compound  space group  case  functional  remark  result
δ-TiH2  Fm-3m  (111) surface, 7.7 Å film  r2SCAN meta-GGA  -  electron work function 4.10 eV
CrIrCoPb  No. 216  -  DFT (PBE)  -  formation energy from the elements 0.37 eV atom⁻¹
PtGe2  Pnnm  Bi substituting for Ge, 1 in 16  SevenNet-0 (machine-learned potential)  -  substitution energy E_sub 0.30 eV
ZrTi3Si8  Amm2  -  AM05  -  density of states within about 0.4 eV of the Fermi energy 0.296 states/eV per atom
CuNi₃Zn₄  No. 139  silver substitutional on nickel (next to 4 Ni and 8 Zn), under +1.6% of biaxial strain in the (001) plane, 16.7% Ag  WC  -  density of states within about 0.4 eV of the Fermi energy 0.410 states/eV per atom
K2MnS2  Ibam  Br substituting for S, 12.5% Br  RPBE  -  total spin magnetic moment of the cell 19 Bohr magnetons; largest single-site spin moment (m_max) 4.379 Bohr magnetons
Mg10Al3In  Cm  -  r2SCAN meta-GGA  doubtful: it includes the strain energy of another functional's geometry  formation energy from the elements -0.01 eV atom⁻¹
SrPtGe₃  No. 107  neutral strontium vacancy, 25-atom cell, from the pure elements  DFT (PBEsol)  -  E_form 3.44 eV
Ga₂Al₃PAs₄  No. 119  -  PET-MAD-S 1.6 (machine-learned potential)  -  Hill shear modulus 41.14 GPa; VRH Young's modulus 102.8 GPa; elastic stiffness c11 130.9 GPa; elastic stiffness c12 23.94 GPa; elastic stiffness c13 49.91 GPa; elastic stiffness c33 104.8 GPa
TiRu₂Al  No. 123  -  r2SCAN meta-GGA  doubtful: the average over energy may be far from the value at the Fermi level itself, and can even change the other way  density of states within about 0.4 eV of the Fermi energy 0.515 states/eV per atom
ScInGaN₃  No. 44  neutral gallium vacancy, under -2.4% of biaxial strain in the (001) plane ({001} on the underlying tetragonal axes), 30-atom cell  DFT-LDA  -  total spin magnetic moment of the cell 2.992 Bohr magnetons; largest single-site spin moment (m_max) 0.750 Bohr magnetons
osmium monosilicide  No. 146  neutral silicon vacancy (4-fold site), under +1% of biaxial strain in the (111) plane, 32-atom cell  DFT (PBE)  doubtful  total spin magnetic moment of the cell 0.264 Bohr magnetons; largest single-site spin moment (m_max) 0.062 Bohr magnetons
W₂MoSi₆ (001)  No. 21  19.8 Å film  revPBE  -  electron work function 4.31 eV
TiVMnCo  No. 99  -  DFT (PBEsol)  doubtful: it includes the strain energy of another functional's geometry  formation energy from the elements -0.29 eV atom⁻¹
AlBN₂ (11-20)  No. 160  8.5 Å film  PBE+D3  -  electron affinity 2.61 eV
FePTe₃  -  2D sheet  SCAN  -  computed band gap 0.45 eV